Computed values

[r2SCAN+rVV10] MoCdTeO₆ in P-42₁m, self-trapped hole polaron: polaron binding energy = 0.54 eV, energy level above the valence band maximum = 1.52 eV, strain energy of the distorted lattice = 0.98 eV, hopping activation energy E_a = 0.54 eV
[r2SCAN+rVV10] ScSiSe3 in R-3, self-trapped electron (remark: no self-trapped carrier was found): polaron binding energy = 0.00 eV
[r2SCAN] Er2Ge2O7 in P41212, self-trapped hole: polaron binding energy = 0.91 eV, energy level above the valence band maximum = 2.18 eV, strain energy of the distorted lattice = 1.27 eV, hopping activation energy E_a = 0.11 eV
[r2SCAN] Ag₃LaP₂S₈ in C2/c, self-localized electron: polaron binding energy = 0.33 eV, energy level below the conduction band minimum = 1.55 eV, strain energy of the distorted lattice = 1.22 eV